rock salt MgS; GW (G0W0 from PBE); computed minimum direct energy gap 5.034 eV
monoclinic Ga5BP6 [Cm]; DFT (r2SCAN); computed minimum direct energy gap 1.861 eV
rock salt LiCl, -1% strain applied along the [111] axis; GW (G0W0 from LDA); computed minimum direct energy gap 8.950 eV [observed: unstrained LiCl (rock-salt, Fm-3m): band gap = 9.5 eV (approximate)]
tetragonal NaLi2CuO2 [I4mm], -1.5% biaxial strain parallel to (001); DFT (PBEsol); computed minimum direct energy gap 2.834 eV
MgCdZn2O4 [P3m1], +2.25% biaxial strain in the (0001) plane; RPBE; computed minimum direct energy gap 0.370 eV
orthorhombic Cd2SeSO8 [Amm2], in the Cu2SeSO8 lattice; hybrid DFT (HSE06); computed minimum direct energy gap 5.043 eV
Ge2Sc2Te5 [P-3m1], -1.2% biaxial strain in the (0001) plane; rVV10; computed minimum direct energy gap 0.876 eV
cubic Mg4SnSiO8 [F-43m], -2.4% biaxial strain parallel to (001); vdW-DF-C09; computed minimum direct energy gap 3.322 eV